monoclinic HfO2(001) between TiN(111) electrodes, Hf atom (bonded to 6 O at 1.99 to 2.36 Å; 2.7 Å into the monoclinic HfO2(001) from the electrode's outer plane) in a stack
functional: r2SCAN ΔSCF
remark: atoms' shifts narrowly missed their lab check; one small model of the interface; a final state screened by an electron from the metal, up to 1 eV under the poorly screened one; the oxide's binding energies are probably too high
difference of the Hf 4f binding energy from that of gaseous HfF4 (the solid's counted from the Fermi level, and the gas's from the vacuum level): -8.77 eV